Relaxed structures from a DFT study of interstitial C near the interface of SiO2 on 4H-SiC(1-100)

They can include metastable forms and reference structures, such as a clean host or a free molecule. Learned potentials proposed many of the starting structures, and made any amorphous part.

A periodic cell (C161H8O138Si224, charge +2), relaxed in HSE06:
531
Lattice="12.3112 10.0772 0 -12.3112 10.0772 0 -0.1149 0.7693 25.09" pbc="T T T"
C -7.702 7.191 0.138
Si -4.679 5.169 0.195
Si 4.505 5.274 0.201
C -4.538 7.075 0.191
C 4.605 7.19 0.2
H -9.275 10.034 0.172
H 3.033 10.03 0.2
Si -4.692 15.112 0.198
Si 4.53 15.355 0.173
C 1.476 17.257 0.208
Si 1.474 5.293 0.328
C 7.63 7.101 0.327
C 1.49 7.184 0.256
Si 1.483 15.366 0.311
Si -1.562 5.148 0.369
C -1.565 7.04 0.382
Si -1.562 15.205 0.382
C -1.594 17.098 0.365
Si -6.143 7.769 1.048
Si 3.021 2.784 1.126
C -3.158 4.542 1.145
Si -9.253 7.762 1.113
Si 3.022 12.867 1.126
C -3.168 14.63 1.143
C -6.242 14.65 1.051
C 6.076 14.655 1.055
Si -3.131 2.704 1.246
Si -0.019 2.652 1.167
C -0.01 4.536 1.188
C 3.03 4.678 1.203
Si -3.097 7.758 1.207
Si -0.035 7.762 1.205
Si 3.027 7.767 1.167
Si 6.012 7.813 1.234
C -9.271 9.63 1.193
C -0.076 9.641 1.21
C 3.039 9.632 1.223
C -6.144 9.656 1.162
C -3.118 9.658 1.19
C 6.154 9.655 1.218
C 9.19 9.663 1.219
Si -6.223 12.737 1.155
Si -0.014 12.719 1.172
Si -3.129 12.752 1.249
Si 6.097 12.775 1.158
C -0.014 14.613 1.18
C 3.032 14.758 1.185
Si -0.017 17.839 1.181
C -0.083 19.712 1.2
Si 9.29 7.821 1.278
C 1.525 2.085 2.03
Si -10.808 10.271 2.048
Si -7.721 10.273 2.026
C -7.769 12.178 2.01
C 1.528 12.168 2.041
C 4.547 12.186 2.013
C -1.571 2.084 2.08
Si -4.648 10.259 2.1
Si -1.59 10.261 2.11
Si 1.491 10.275 2.064
Si 4.565 10.299 2.069
Si 7.657 10.283 2.14
Si 10.741 10.279 2.129
C -4.683 12.164 2.079
C -1.57 12.164 2.083
C 7.631 12.165 2.085
C -6.164 7.119 2.847
Si -6.203 5.221 2.88
Si -3.133 5.216 2.929
Si 6.1 5.209 2.91
C 3.044 7.139 2.944
C 6.117 7.112 2.934
Si -3.139 15.286 2.947
C -0.035 17.18 2.935
C 3.047 17.219 2.905
Si -0.031 5.202 2.962
Si 3.035 5.25 2.969
C -3.107 7.11 2.954
C -0.029 7.103 2.957
Si -0.028 15.278 2.959
Si 3.043 15.332 2.95
C -3.123 17.187 2.958
Si -1.573 2.71 3.848
Si 1.509 2.706 3.822
C -4.671 4.598 3.806
C -1.586 4.593 3.823
C 4.578 4.596 3.814
Si -4.652 7.735 3.816
Si -1.569 7.733 3.848
Si 1.499 7.75 3.848
Si -7.711 7.752 3.779
Si 4.566 7.759 3.846
C -10.815 9.636 3.822
C -7.72 9.641 3.803
C 1.494 9.638 3.837
C 4.583 9.645 3.834
Si -7.748 12.78 3.809
Si -4.665 12.777 3.845
Si -1.573 12.78 3.849
Si 1.51 12.787 3.826
Si 4.565 12.796 3.811
Si 7.648 12.791 3.848
C -4.673 14.673 3.812
C -1.589 14.672 3.819
C 1.508 14.678 3.842
C 4.581 14.683 3.806
Si 1.515 17.826 3.824
C 1.507 4.595 3.852
Si 7.65 7.748 3.858
C -4.647 9.625 3.851
C -1.579 9.624 3.861
C 7.663 9.627 3.874
C 10.735 9.623 3.868
Si -1.553 17.818 3.857
Si -0.027 0.188 4.736
C -0.033 2.082 4.711
Si -9.266 10.26 4.703
Si -6.192 10.262 4.713
Si -3.113 10.258 4.742
Si -0.038 10.264 4.736
Si 3.033 10.269 4.723
Si 6.113 10.273 4.736
C -9.274 12.156 4.701
C -6.205 12.157 4.693
C -3.116 12.159 4.721
C -0.034 12.163 4.713
C 3.038 12.163 4.705
C 6.106 12.162 4.696
C 9.197 12.159 4.723
Si 9.204 10.266 4.757
Si -4.657 5.229 5.593
Si -1.579 5.228 5.605
Si 1.499 5.226 5.629
Si 4.58 5.224 5.601
C -7.719 7.126 5.565
C -4.649 7.12 5.589
C -1.57 7.117 5.614
C 1.505 7.121 5.621
C 4.585 7.122 5.604
C 7.664 7.117 5.608
Si -4.658 15.302 5.607
Si -1.578 15.302 5.608
Si 1.502 15.306 5.621
Si 4.584 15.308 5.587
C -1.572 17.193 5.612
C 1.506 17.2 5.602
Si -0.04 2.709 6.49
C -3.112 4.597 6.482
C -0.049 4.597 6.5
C 3.046 4.594 6.499
Si -6.183 7.746 6.473
Si -3.11 7.744 6.495
Si -0.04 7.744 6.513
Si 3.044 7.744 6.507
Si 6.125 7.748 6.496
C -9.269 9.631 6.477
C -6.185 9.633 6.479
C -3.104 9.633 6.505
C -0.037 9.632 6.503
C 3.038 9.633 6.492
C 6.126 9.633 6.493
C 9.211 9.633 6.513
Si -9.276 12.781 6.477
Si -6.193 12.779 6.466
Si -3.107 12.781 6.5
Si -0.041 12.785 6.49
Si 3.036 12.786 6.479
Si 6.118 12.786 6.468
Si 9.205 12.787 6.5
C -6.197 14.669 6.469
C -3.111 14.672 6.484
C -0.047 14.675 6.496
C 3.048 14.676 6.493
C 6.114 14.672 6.463
Si -3.106 17.824 6.507
Si -0.031 17.822 6.508
Si 3.055 17.82 6.482
C -0.034 19.708 6.5
C -7.729 12.154 7.324
C 4.582 12.156 7.326
C -1.565 2.089 7.396
C 1.491 2.079 7.356
Si -10.807 10.263 7.38
Si -7.727 10.259 7.356
Si -4.645 10.263 7.374
Si -1.567 10.267 7.402
Si 1.498 10.265 7.386
Si 4.581 10.263 7.367
Si 7.668 10.267 7.383
Si 10.75 10.269 7.406
C -4.653 12.157 7.351
C -1.566 12.167 7.396
C 1.49 12.159 7.357
C 7.659 12.158 7.352
C -6.172 7.118 8.238
Si -6.194 15.301 8.242
Si 6.117 15.304 8.234
Si -3.107 5.23 8.264
Si -0.055 5.227 8.286
Si 3.048 5.222 8.29
C -3.105 7.122 8.266
C -0.043 7.119 8.291
C 3.056 7.117 8.281
C 6.141 7.116 8.253
Si -3.105 15.306 8.269
Si -0.054 15.304 8.285
Si 3.05 15.302 8.283
C -3.102 17.198 8.272
C -0.042 17.196 8.285
C 3.057 17.196 8.264
Si 1.482 2.698 9.128
C -4.66 4.596 9.09
C 1.484 4.588 9.147
Si -7.693 7.732 9.14
Si -4.641 7.749 9.149
C -7.719 9.616 9.117
C -4.634 9.634 9.141
C 4.593 9.615 9.125
C 7.68 9.633 9.147
Si -7.723 12.781 9.08
Si -4.651 12.784 9.122
Si 1.482 12.776 9.128
Si 4.588 12.783 9.081
Si 7.66 12.787 9.122
C -4.658 14.672 9.094
C 1.485 14.666 9.145
Si -1.562 2.715 9.188
C -1.588 4.606 9.208
C 4.604 4.593 9.166
Si -1.586 7.75 9.186
Si 1.507 7.744 9.16
Si 4.617 7.732 9.152
Si 7.673 7.749 9.159
C -10.813 9.63 9.154
C -1.558 9.639 9.176
C 1.496 9.63 9.158
C 10.756 9.638 9.178
Si -1.563 12.791 9.188
C -1.586 14.683 9.209
C 4.604 14.672 9.162
Si -1.581 17.826 9.189
Si 1.511 17.821 9.153
C -9.263 12.123 9.905
C -6.205 12.146 9.95
C 3.047 12.123 9.905
C 6.106 12.147 9.95
Si -9.254 10.227 10.007
Si 3.056 10.227 10.011
Si -6.185 10.264 9.989
Si -3.098 10.275 10.046
Si 6.126 10.265 9.994
Si 9.216 10.275 10.049
C -3.119 12.157 10.015
C 9.193 12.157 10.014
C -0.018 2.098 10.106
Si -0.027 10.273 10.088
C -0.018 12.176 10.105
Si -0.024 20.349 10.089
Si -4.665 5.235 10.837
Si -4.664 15.311 10.842
Si 1.479 5.236 10.916
C -7.647 7.113 10.921
C -4.633 7.134 10.928
C 1.516 7.127 10.93
C 4.665 7.112 10.932
C 7.681 7.133 10.936
Si 1.48 15.312 10.914
C 1.516 17.203 10.926
Si 4.647 5.219 10.98
Si -1.597 5.259 11.015
C -1.603 7.152 10.988
Si -1.595 15.333 11.018
Si 4.647 15.297 10.975
C -1.601 17.228 10.991
Si -9.278 12.777 11.602
Si 3.032 12.775 11.602
C 3.031 4.587 11.734
Si -6.245 12.751 11.703
Si 6.067 12.753 11.702
C 3.032 14.663 11.731
C -3.192 4.564 11.771
Si 3.108 7.695 11.774
Si -6.137 7.805 11.824
Si -0.032 7.767 11.802
Si 6.176 7.806 11.831
C -9.238 9.568 11.786
C 3.074 9.568 11.788
C -6.174 9.678 11.752
C -3.091 9.697 11.834
C 6.139 9.678 11.757
C 9.223 9.697 11.837
Si -3.103 12.761 11.788
Si 9.209 12.764 11.785
C -6.104 14.624 11.846
C -3.192 14.64 11.776
C 6.207 14.626 11.843
Si -0.031 17.839 11.807
Si 3.109 17.773 11.766
Si -0.014 2.755 11.923
C -0.048 4.652 11.921
Si -3.14 7.821 11.867
C -0.018 9.629 11.882
Si -0.014 12.828 11.924
C -0.046 14.725 11.921
Si -3.137 17.898 11.872
C -0.018 19.703 11.886
C 1.614 2.053 12.648
Si -7.72 10.279 12.64
Si 4.592 10.281 12.642
C -7.798 12.168 12.574
C -4.71 12.197 12.627
C 4.514 12.169 12.572
C 7.603 12.199 12.624
C -1.577 2.091 12.707
Si -10.738 10.224 12.688
Si 1.573 10.22 12.69
Si -4.664 10.331 12.665
Si 7.649 10.334 12.666
C 1.615 12.126 12.65
C -1.578 12.164 12.708
Si -1.549 10.293 12.791
Si 10.764 10.298 12.793
O -3.614 4.941 13.123
O -3.617 15.02 13.127
O 3.278 6.923 13.225
O 3.281 16.998 13.214
O -0.068 7.112 13.301
O -0.076 17.176 13.305
Si 2.986 5.332 13.44
O -5.927 7.503 13.45
Si 2.988 15.41 13.436
O 6.388 7.507 13.458
O -3.342 7.564 13.494
Si -5.155 14.521 13.505
Si 7.159 14.522 13.502
O -3.337 17.646 13.502
Si 0.083 5.519 13.602
Si 0.083 15.582 13.608
H -1.647 2.483 13.731
H -1.648 12.556 13.732
O 2.125 2.528 13.926
O 2.127 12.605 13.927
O -4.998 12.911 13.863
O 7.314 12.912 13.86
H -7.679 9.829 14.045
H 4.632 9.831 14.048
Si -8.546 12.854 14.108
Si 3.768 12.857 14.106
O 1.56 5.246 14.179
O -10.568 9.728 14.221
O -4.704 9.721 14.178
O 1.75 9.706 14.217
O 7.611 9.729 14.18
O 1.564 15.324 14.179
O 4.002 4.401 14.309
Si -4.655 8.095 14.323
Si 7.66 8.103 14.327
O 4.004 14.48 14.304
O -1.478 9.836 14.365
O 10.831 9.852 14.373
O -5.659 5.121 14.839
O -0.927 5.133 14.796
O -5.669 15.198 14.841
O -0.917 15.162 14.802
O -8.098 12.153 15.466
O 4.219 12.159 15.464
Si 1.783 8.999 15.667
O 2.808 17.817 15.727
Si 1.78 19.079 15.66
O 2.803 7.732 15.775
O -4.647 7.812 15.915
O 7.668 7.829 15.924
Si -1.113 9.408 15.889
Si -1.106 19.497 15.892
O 0.256 8.535 15.961
O 0.253 18.612 15.953
Si -0.941 4.681 16.344
O -1.212 3.084 16.353
O -7.203 6.413 16.433
O -1.272 13.159 16.44
Si -0.953 14.743 16.361
Si -6.19 15.231 16.364
Si 6.134 15.238 16.362
O 5.096 6.405 16.459
O -2.336 8.647 16.588
O -2.33 18.747 16.604
O 2.315 10.097 16.746
Si -8.295 7.526 16.796
Si 4.02 7.529 16.838
O -10.009 10.083 16.762
O -0.812 10.681 16.819
O 11.524 10.684 16.837
Si -8.084 12.905 16.897
Si 4.226 12.917 16.892
O -6.797 13.851 16.944
O 5.505 13.869 16.943
O 2.989 3.851 17.07
O 0.482 4.924 17.118
O -2.151 5.394 17.116
O -7.658 9.024 17.054
O 4.66 9.029 17.075
O 2.972 13.919 17.069
O 0.469 14.986 17.132
O -2.159 15.504 17.101
O -4.854 5.245 17.236
Si -3.782 8.323 17.223
Si 8.533 8.337 17.229
O -4.867 15.342 17.236
Si -0.574 2.058 17.422
Si -0.601 12.104 17.463
O 0.972 2.426 17.709
Si -8.683 10.14 17.703
Si 3.633 10.159 17.696
O 0.952 12.48 17.695
Si 1.572 3.931 17.813
Si 1.555 13.978 17.814
O -8.104 11.64 17.912
O 4.223 11.653 17.907
Si -3.492 5.505 18.006
O -4.501 9.602 17.969
O 7.822 9.611 17.997
Si -3.499 15.595 17.992
O 3.301 17.178 18.194
O -3.61 7.114 18.324
O 3.341 7.12 18.26
O -3.611 17.202 18.332
O -1.271 2.271 18.863
O -1.253 12.249 18.93
O -3.427 4.354 19.167
O -9.034 9.574 19.187
O 3.256 9.627 19.183
O -3.441 14.446 19.157
O 1.872 4.361 19.342
O 1.847 14.371 19.353
Si -8.817 7.999 19.523
Si -4.248 10.181 19.489
Si 8.122 10.19 19.506
Si 3.399 8.062 19.572
O -2.671 9.807 19.624
O 9.716 9.8 19.573
O -4.405 11.842 19.745
O 7.964 11.83 19.814
O -7.309 7.754 20.018
O -0.197 18.355 20.01
O 4.874 7.845 20.21
O -0.542 8.22 20.336
Si -3.75 13.287 20.274
Si 8.612 13.313 20.331
Si -0.956 2.24 20.448
Si -1.296 19.484 20.44
O 2.159 7.676 20.503
O -5.21 9.313 20.51
O 7.16 9.289 20.536
Si -1.018 12.272 20.528
O 2.37 17.626 20.573
Si -1.59 9.404 20.747
Si 1.268 4.398 20.834
O 11.739 10.786 20.845
Si 1.238 14.437 20.84
O 0.239 3.166 20.979
O 0.463 5.796 21.019
O 0.178 13.233 21.022
O 0.481 15.882 20.975
Si 0.824 17.466 20.955
O -2.34 2.769 21.09
Si 0.672 7.399 21.059
Si -6.121 8.057 21.055
Si 6.181 8.086 21.098
O -0.754 10.764 21.062
O -2.411 12.878 21.086
O -5.313 6.668 21.28
O 7.001 6.677 21.262
O -4.567 14.191 21.415
O 7.853 14.231 21.474
O -2.034 18.804 21.694
O 2.473 4.193 21.936
O -2.572 8.96 21.946
O 2.442 14.232 21.94
Si -4.463 15.65 22.084
Si -4.458 5.627 22.188
O -2.922 16.305 22.175
O -3.025 6.413 22.39
O -6.859 8.335 22.466
O 0.628 18.03 22.464
O 0.647 7.914 22.58
O 5.588 8.33 22.607
Si -2.452 17.73 22.709
Si -2.903 7.892 23.076
O 8.208 8.348 23.112
O 2.963 8.943 23.146
O -9.379 8.998 23.128
Si 2.747 4.529 23.49
Si 2.741 14.586 23.488
Si -7.83 8.925 23.588
Si 4.49 8.916 23.642
Si 1.399 18.876 23.607
O -4.969 5.448 23.73
Si 1.417 8.795 23.664
O -11.583 10.295 23.678
O 0.791 10.31 23.715
O -7.319 10.482 23.729
O -4.863 15.625 23.683
O 4.096 5.448 23.773
O 4.977 10.476 23.772
O 4.088 15.493 23.76
O 1.462 5.432 23.918
O -4.288 8.238 23.909
O 7.643 10.871 23.948
O 10.469 10.908 23.913
O -4.654 10.986 23.872
O -1.81 10.957 23.911
O 1.451 15.498 23.904
H -1.647 15.589 24.049
H -1.617 5.496 24.052
O -1.643 8.129 24.074
O -1.717 18.153 24.05
C 7.793 8.184 24.209
Si -0.34 1.035 24.575
O 2.865 3.284 24.566
Si -0.321 11.115 24.581
Si -6.132 11.189 24.558
Si 6.156 11.182 24.61
Si -3.235 11.287 24.615
Si 9.072 11.289 24.642
O 2.854 13.345 24.571
O -0.12 2.649 24.776
O -0.093 12.734 24.783
O -6.346 12.803 24.755
O 5.981 12.783 24.774
O -3.234 12.915 24.829
O 9.054 12.895 24.832
